Calculated properties

r²SCAN predicts that tetragonal Ga₂Ir₂Na in P4/mbm has a principal component of the electric field gradient at the sodium site of 1.81 ×10²¹ V/m², a Na quadrupolar asymmetry parameter η_Q of 0.00, a magnitude of C_Q(Na) of 4.55 MHz, a max. NQR freq. (Na) of 2.28 MHz, a principal component of the electric field gradient at the gallium site of -5.57 ×10²¹ V/m² and a Ga quadrupolar asymmetry parameter η_Q of 0.26.
r²SCAN+rVV10 gives Cr2S2BrCl in Pmm2 a principal component of the electric field gradient at the bromine site of -22.2 ×10²¹ V/m², a Br quadrupolar asymmetry parameter η_Q of 0.02, a magnitude of C_Q(Br) of 166 MHz, a max. NQR freq. (Br) of 82.8 MHz, a principal component of the electric field gradient at the chlorine site of -9.99 ×10²¹ V/m² and a Cl quadrupolar asymmetry parameter η_Q of 0.38.